Computed values

Q: What does harmonic transition-state theory on r2SCAN+rVV10//rev-vdW-DF2 give for the reaction chain-C6* → 2 CCC* on Ni-terminated δ-Ni2Si(100) (axes b < a < c) (chain-C6: a chain of bare carbon atoms) (remark: the same calculation in rev-vdW-DF2 missed its lab check on barriers; the surface itself rearranges; a much lower path may exist)?
A: The log10 of the forward rate constant in s⁻¹ (200 °C) is -7.4, the log10 of the forward rate constant in s⁻¹ (300 °C) is -4.0, the log10 of the forward rate constant in s⁻¹ (400 °C) is -1.6 and the log10 of the backward rate constant in s⁻¹ (300 °C, per site at unit coverages) is 6.7.

Q: What does RPBE + dilute-defect thermodynamics with r2SCAN vibrations give for Sc on the Si site in scandium monosilicide (ScSi) [Cmcm] (remark: not checked against measurements)?
A: The log10 of the equilibrium concentration per lattice site at 400 °C (stoichiometric crystal) is -27.8, the log10 of the equilibrium concentration per lattice site at 400 °C (0.2 at.% excess Sc) is -4.9 and the log10 of the equilibrium concentration per lattice site at 400 °C (0.2 at.% excess Si) is -42.9.

Q: What does optB88-vdW//rev-vdW-DF2 give for an adlayer of TiCp on Al-terminated Al3Ti(110) (slab cell with a surface area of 1.87 nm²) (remark: not checked against measurements)?
A: The mean formation energy per adsorbate (0.5 per nm², against Ti(s), CH4(g) and H2(g)) is 3.90 eV, the mean formation energy per adsorbate (1.1 per nm², against Ti(s), CH4(g) and H2(g)) is 3.87 eV, the mean formation energy per adsorbate (2.1 per nm², against Ti(s), CH4(g) and H2(g)) is 3.87 eV, the mean formation energy per adsorbate (2.7 per nm², against Ti(s), CH4(g) and H2(g)) is 3.95 eV and the mean formation energy per adsorbate (3.2 per nm², against Ti(s), CH4(g) and H2(g)) is 4.01 eV.

Q: What does B2GP-PLYP-D3(BJ)//ωB97X-D3(BJ) give for the gas-phase dipolar dissociation e⁻ + Pt(CO)2(NH3) → Pt(CO)(NH3)⁻ + CO⁺ + e⁻ (remark: not checked against measurements)?
A: The thermochemical threshold energy at 0 K is 14.28 eV.